Simulation summary

With r2SCAN, we obtain for CaFeRuGe2 (I-4m2) an interband ε2 (0.5 eV) of 20, an interband ε2 (0.75 eV) of 18, an interband ε2 (1 eV) of 20, an interband ε2 (1.25 eV) of 21, an interband ε2 (1.5 eV) of 23 and an interband ε2 (2 eV) of 17.
Calculations on FeCoIr2 (P4/mmm) with r2SCAN yield an interband ε2 (3 eV) of 17 and an interband ε2 (5 eV) of 7.9.
Calculations on La2Cu3AuGa4 (P-4m2) with r2SCAN yield an interband ε2 (3 eV) of 7.6 and an interband ε2 (5 eV) of 8.9.
With r²SCAN+rVV10, we obtain for Y2IrTe (R3m) an interband ε2 (3 eV) of 13 and an interband ε2 (5 eV) of 9.4.